compound, expt., functional, workfunction [eV]
MnP-type platinum monosilicide(210) surface, PtSi (Pnma): work function = 4.97 eV, r²SCAN, 5.2